GGA-PBEsol predicts that a neutral As-site vacancy in Nb2CAs MAX phase (vs. pure elements, 32 atoms/cell) has a formation energy of 2.44 eV.
LDA gives the (110) facet of CoNiGeSi in P4mm (d_slab = 8.9 Å) a work function of 5.05 eV.
PET-OMat-S (machine-learned potential) predicts that ZnCd7S2Se2Te4 in Pm has a formation energy of -0.53 eV/atom.
r²SCAN predicts that Mg substituting for Ag (site 3 of 3) in Ag3Sb in Pmm2 (4.17% Mg) (remark: doubtful: the cells may differ in a second way, such as a distortion that only some of them made, so their differences needn't come from the stated change) has a density of states within about 0.4 eV of the Fermi level of 0.294 states/eV per atom.
LDA predicts that a two-dimensional crystal of ZrSn3S8 in P2/m (1-layer) has an ionization energy of 6.78 eV.
GGA-PBEsol predicts that Fe6CoNiB8 in C2 has a density of states within about 0.4 eV of the Fermi level of 0.599 states/eV per atom, a spin polarisation near the Fermi level of -45.47 %, a largest spin moment on one atom of 1.359 μB and an energy of mixing from Fe3NiB4 and Fe3CoB4 in the Imm2 structure of -3.594 meV/atom.
LDA predicts that Ti2AgIn in P4mm has a volume of 17.0 Å³/atom.
r²SCAN predicts that Zr2CoNi3Si4 in C222 has a volume of 13.6 Å³/atom.